Compound & Space group & System & Theory & Remark & Result \\
\hline
monoclinic CaBi2O4 & C2/m, No. 12 & lithium substitutional on calcium (LiCa), in the growth that favours it most & r²SCAN with HSE06 band edges & further charges may be stable & charge-state -1 formation energy (E_F at the VB maximum) 2.09 eV \\
Ba2CaF6 & Immm & O on F's site, site 8l at 0 0.23 0.15 & r²SCAN with HSE06 band edges & - & transition level ε(0/-1) measured from the VBM 4.07 eV; transition level ε(0/-1) measured down from the CBM 4.59 eV \\
(110)-oriented sulvanite-type copper niobium selenide surface & - & terminated by half a plane of Cu2Se2, with CuNbSe2 beneath & r2SCAN & - & surface energy σ 0.6 J m-2 \\
triclinic PtSi3As2 & P1, No. 1 & nitrogen substitutional on arsenic (NAs), site 1a at 0.94 0.56 0.59, in the growth that favours it most & r²SCAN with HSE06 band edges & - & formation energy with the Fermi level at midgap 1.80 eV \\
(10-11)-oriented hexagonal ErHg3 surface & P6_3/mmc, No. 194 & terminated by 2 Hg, with ErHg beneath & r2SCAN & - & average surface stress (f_xx + f_yy)/2 (positive in tension) 1.6 N/m \\
gallium arsenide & - & magnesium-magnesium pair (MgGa–MgGa) & HSE06 & - & E_b (isolated defects minus complex) for p-type limit, E_F = E_v -0.28 eV; E_b (isolated defects minus complex) for E_F = E_v + E_g/2 -0.28 eV; E_b (isolated defects minus complex) for n-type limit, E_F = E_c -0.28 eV; E_b (isolated defects minus complex) for neutral defects -0.28 eV \\
L12-ordered Mn3Ir & - & dilute Si solute & r2SCAN & it replaces Mn; with a chemical potential of -0.23 eV for the replaced atom & enthalpy of solution from the pure element -0.54 eV \\
orthorhombic YPdSn & Pnma, No. 62 & neutral missing palladium atom (VPd), Pd-rich & r2SCAN & - & defect formation enthalpy ΔH_f 2.0 eV \\
(110)-oriented tetragonal Zn2TeSe surface & I-42d, No. 122 & Zn-terminated, with TeSe beneath & r²SCAN+rVV10 & - & shift of the outer Zn atoms toward the vacuum, relative to the slab midplane -0.56 angstrom \\
beta-gallium oxide & - & silicon-vacancy pair (SiGa–VO) & PBE0 & Si_Ga–v_O(+3) has rearranged away from the named sites & transition level ε(+3/+1) measured from the VBM 3.41 eV \\
triclinic Y3BiO7 & P-1, No. 2 & yttrium antisite on the bismuth site (YBi), site 1b at 0 0 0.5 & HSE06 & further charges may be stable & transition level ε(-1/-2) measured from the VBM 0.86 eV; transition level ε(-1/-2) measured down from the CBM 2.19 eV \\
cubic carbon & Fd-3m, No. 227 & phosphorus-vacancy complex (PC–VC) & HSE06 & - & E_b (isolated defects minus complex) for P_C (q = +1) + V_C (q = 0) → (P_C–V_C) (q = +1) 3.77 eV; E_b (isolated defects minus complex) for P_C (q = +1) + V_C (q = -1) → (P_C–V_C) (q = 0) 5.79 eV; E_b (isolated defects minus complex) for P_C (q = +1) + V_C (q = -2) → (P_C–V_C) (q = -1) 9.61 eV \\
(114)-oriented tetragonal La4ZnGa3 surface & I4/mmm, No. 139 & La4ZnGa3-terminated, with La4ZnGa3 beneath & r2SCAN & - & shift of the outer Ga atoms toward the vacuum, relative to the slab midplane -0.03 angstrom; shift of the outer La atoms toward the vacuum, relative to the slab midplane 0.03 angstrom; shift of the outer Zn atoms toward the vacuum, relative to the slab midplane -0.11 angstrom \\
triclinic RuSi4P4 & P1, No. 1 & missing ruthenium atom (VRu), in the growth that favours it most & r²SCAN with HSE06 band edges & - & formation energy with the Fermi level at midgap 2.67 eV \\
(110)-oriented orthorhombic LaAuO3 surface & Pbcm, No. 57 & terminated by 2 O, with La beneath & r2SCAN & - & surface energy σ 1.0 J m-2 \\
alumotantite (aluminum tantalate) & - & (010) slab, terminated by 2 O, with Al beneath, from the bulk band edges & HSE06 & - & EA 2.9 eV \\
tetragonal Cu2InAlSe4 & I-42m, No. 121 & hydrogen in an interstitial position (H_i), in the growth that favours it most & r²SCAN with HSE06 band edges & - & formation energy with the Fermi level at midgap 1.67 eV \\
orthorhombic CaB3O5(OH) & Pna2_1, No. 33 & (010) slab, OH-terminated, with O beneath, from the bulk band edges & r2SCAN & - & EA 1.1 eV \\
Ca5Si2O8(CO3) & P21/c & interstitial H & r²SCAN with HSE06 band edges & further charges may be stable & transition level ε(+1/-1) measured from the VBM 4.05 eV; transition level ε(+1/-1) measured down from the CBM 2.34 eV \\
rhombohedral GaAlO3 & R32, No. 155 & silicon substitutional on gallium (SiGa), in the growth that favours it most & r²SCAN with HSE06 band edges & - & charge-state +1 formation energy (E_F at the VB maximum) -2.71 eV; charge-state 0 formation energy (E_F at the VB maximum) 3.28 eV \\
tetragonal MgBeSn2P4 & I-4, No. 82 & missing beryllium atom (VBe), in the growth that favours it most & r²SCAN with HSE06 band edges & - & formation energy with the Fermi level at midgap 2.01 eV \\
trigonal MgZnSeS & P3m1, No. 156 & fluorine substitutional on selenium (FSe) & HSE06 & further charges may be stable & transition level ε(+1/0) measured from the VBM 2.81 eV; transition level ε(+1/0) measured down from the CBM 0.04 eV \\
monoclinic AgCuO2 & C2/m, No. 12 & missing oxygen atom (VO) & r²SCAN with HSE06 band edges & - & transition level ε(0/-1) measured from the VBM 0.80 eV; transition level ε(0/-1) measured down from the CBM 0.08 eV \\
LiTaF6 & R-3 & Ta on Li's site, in the growth that favours it most & r²SCAN with HSE06 band edges & - & charge-state -1 formation energy (E_F at the VB maximum) 11.33 eV; charge-state -2 formation energy (E_F at the VB maximum) 20.00 eV \\